r2SCAN run on Ta2Tl3K8O6F9 in I4mm, tetragonal finished: net magnetic moment μ = 0.00 μ_B/atom
r2SCAN run on Nb2Ca7O12(10-10) slab in R32, rhombohedral finished: surface formation energy = 1.17 J/m2
a learned potential, on slabs that it relaxed and DFT didn't run on Pr2TeSe2 in I-42d, tetragonal finished: mean surface energy γ of the equilibrium morphology (slabs relaxed by ML force field, not by DFT) = 0.76 J/m2, fractional contribution of the dominant facet family to the Wulff surface area, using MLFF-relaxed rather than DFT-relaxed slabs = 16 %, Wulff shape flatness (MLIP-relaxed slabs, no DFT relaxation) = 1.1, elongation of the Wulff construction from slabs optimized with a machine learning interatomic potential but not with DFT = 1, sphericity of the equilibrium crystal shape from slabs relaxed with a machine-learning potential rather than DFT = 0.97
r2SCAN run on Ca2SrSiO5(112) slab in P-4c2, tetragonal (remark: on (112), C next to Ca and Sr, H to Ca, O and Sr) finished: DFT-r2SCAN reaction barrier for CH4 dissociation from the adsorbed molecular precursor = 0.72 eV, energy barrier for dissociating gaseous CH4 on the surface (r²SCAN) = 0.55 eV, DFT-r2SCAN transition-state energy for bond cleavage in CH4 = 0.55 eV
HSE06 run on Cd2OS in I-42d, tetragonal finished: calculated direct gap Eg^dir = 1.32 eV, calculated Eg^SOC = 1.32 eV
r2SCAN+rVV10 run on HgNa2Te in Fm-3m, cubic finished: shear modulus = 16 GPa, modulus of elasticity in tension = 39 GPa
r2SCAN run on TiScC2 in R-3m, rhombohedral finished: net magnetic moment μ = 0.00 μ_B/atom
r2SCAN+rVV10 run on ZnLiNaGeO4 in I-4, tetragonal finished: calculated band-gap energy = 3.12 eV
r2SCAN run on InKO2(10-14) slab in R-3m, rhombohedral finished: E_vac − E_VBM = 4.50 eV
r2SCAN run on Mg4Ca5Ge4 in I4/m, tetragonal finished: net magnetic moment μ = 0.00 μ_B/atom
LDA run on MoB4(01-12) slab in R-3m, rhombohedral finished: WF = 5.00 eV
r2SCAN run on AlFeCo2 in P4/mmm, tetragonal finished: net magnetic moment μ = 1.29 μ_B/atom; vs experiment: AlFeCo2 (Fm-3m): saturation moment per atom 1.32 μB (low temperature compared to Tc, SQUID magnetometry)
r2SCAN run on Si16C15N in Pm, monoclinic finished: energy separation between the highest and second-highest valence bands at the VBM k-point = 2.79 eV, minimum energy spacing between the highest and second-highest valence bands near the band edge = 2.45 eV, energy separation between the VBM and the opposite-spin valence band edge = 0.00 eV
the study of a defect (r2SCAN, against HSE06's band edges) run on Sc2SeS2 in Immm, orthorhombic, interstitial hydrogen atom (H_i) finished: defect formation enthalpy at mid-gap EF under the growth conditions most favourable to the defect = 1.05 eV
r2SCAN run on KO2 in Immm finished: shear modulus = 13 GPa, modulus of elasticity in tension = 34 GPa
r2SCAN run on PtHfGe in P6_3mc, hexagonal finished: volumetric mass density = 13.95 g/cc, cohesive energy = 6.26 eV per atom, total DOS at the Fermi energy = 0.187 per eV per atom